DFT results

* VMoNb2O8 in Pm, +2% uniaxial strain along [100]: DFT-PBEsol calculated E_gap 0.0 eV